crystal, symmetry, system, functional, electron affinity [eV], observed
MgAlBO4, Pnma, "(110) surface, ending in BO over 2 O and O, from the bulk band edges", HSE06, 0.7, -
β-lead tellurite, -, "(110) surface plane, outermost layer half a layer of Pb2Te2, subsurface 2 O, from the bulk band edges", r2SCAN, 2.8, -
bismuth selenide, "P2_1/m, no. 11", "(101) surface plane, outermost layer Bi2Se3, subsurface Bi2Se3, from the bulk band edges", r2SCAN+rVV10, 4.2, -
MoLa6O12, "R-3, no. 148", "(21-31) surface plane, outermost layer O, subsurface O and 2 O, from the bulk band edges", HSE06, 2.7, -
manganese thiogallate, "I-4, no. 82", "(102) surface plane, outermost layer MnGa2S4, subsurface MnGa2S4, from the bulk band edges", r2SCAN, 4.0, -
ZnIrF6, R-3, "(01-12) surface, ending in F over 2 F, from the bulk band edges", HSE06, 7.3, -
baddeleyite-type tantalum oxynitride, -, "(100) surface plane, outermost layer O, subsurface Ta, from the bulk band edges", HSE06, 4.8, -
scheelite-type rubidium perrhenate, -, "(101) surface plane, outermost layer Rb, subsurface O, from the bulk band edges", HSE06, 1.8, -
LiNbWO6, P-421m, "(110) surface, ending in O over 2 O, from the bulk band edges", r2SCAN, 4.8, -
SrSnP2O8, "C2/c, no. 15", "(311) surface plane, outermost layer half a layer of O, subsurface half a layer of O and O, from the bulk band edges", HSE06, 3.3, -
IrSr3LiO6, "C2/c, no. 15", "(110) surface plane, outermost layer Sr, subsurface O, from the bulk band edges", r2SCAN, 2.2, -
Li4NpO5, I4/m, "(110) surface, ending in Li over O and Li, from the bulk band edges", HSE06, 2.6, -
Ba2TeSe5, Cm, "(001) surface, ending in 2 Se over Ba, from the bulk band edges", HSE06, 3.8, -
double perovskite BiYBa2O6, "Fm-3m, no. 225", "(110) surface plane, outermost layer half a layer of O, subsurface half a layer of O and Ba2YBiO2, from the bulk band edges", HSE06, 3.2, -
GeAs4Se7, "P-3m1, no. 164", "(0001) surface plane, outermost layer Se, subsurface As, Se and As, from the bulk band edges", HSE06, 4.6, -
Sc2TeSe2, Immm, "(010) surface, ending in Sc2TeSe2 over Sc2TeSe2, from the bulk band edges", HSE06, 4.2, -
wurtzite-derived Zn2PN3, -, "(010) surface plane, outermost layer N, subsurface Zn2P, from the bulk band edges", r2SCAN, 2.6, -
ordered AgAlTe1.5S0.5, "C2, no. 5", "(11-1) surface plane, outermost layer Ag, subsurface Te, from the bulk band edges", r2SCAN+rVV10, 3.9, -
SrMn3P3O12, "Imma, no. 74", "(011) surface plane, outermost layer half a layer of MnO4, subsurface 2 Mn, from the bulk band edges", r2SCAN+U, 5.4, -
SrHfB2O6, "R-3, no. 148", "(0001) surface plane, outermost layer half a layer of Sr, subsurface BO3, from the bulk band edges", HSE06, -1.2, -
CoY2F8, "C2/m, no. 12", "(001) surface plane, outermost layer F (out of 3 F), subsurface Co, from the bulk band edges", r2SCAN+U, 5.0, -
Sn4TiO10, "P-1, no. 2", "(012) surface plane, outermost layer 5 O, subsurface 5 Sn, from the bulk band edges", r2SCAN, 5.8, -
niobium pentoxide, "C2, no. 5", "(001) surface plane, outermost layer O, subsurface Nb, from the bulk band edges", HSE06, 6.5, Nb2O5 (phase not stated): electron affinity = 4.25 eV
Sn2BaS4, "Pnma, no. 62", "(101) surface plane, outermost layer half a layer of Sn, subsurface 2 S, from the bulk band edges", HSE06, 3.0, -
Ca2BaSi3O9, "P-1, no. 2", "(010) surface plane, outermost layer O (out of SiO), subsurface BaO, Si (out of SiO) and O, from the bulk band edges", HSE06, 1.0, -
B2 strontium sulfide, -, "(110) surface plane, outermost layer SrS, subsurface SrS, from the bulk band edges", r2SCAN, 1.9, -
AlBiS3, "P2_1/c, no. 14", "(001) surface plane, outermost layer Bi, subsurface S and S, from the bulk band edges", r2SCAN+rVV10, 2.7, -
luzonite-type In0.25Ga0.75P, -, "(210) surface plane, outermost layer half a layer of Ga, subsurface P, from the bulk band edges", r2SCAN, 3.6, -
CsC2O2, "C2/m, no. 12", "(100) surface plane, outermost layer Cs, subsurface 2 O, from the bulk band edges", r2SCAN, 0.7, -
Bi3RuO7, C2221, "(001) surface, ending in Bi2O3 over 2 O, from the bulk band edges", r2SCAN, 4.0, -
Rh2O3(II)-type ferric oxide, "Pbcn, no. 60", "(100) surface plane, outermost layer O, subsurface Fe, from the bulk band edges", HSE06, 3.7, "Fe2O3 (α, R-3c): electron affinity = 4.5 eV"
Rb2Mo3O12Se, "P6_3, no. 173", "(0001) surface plane, outermost layer Rb, subsurface 3 O, from the bulk band edges", HSE06, 3.3, -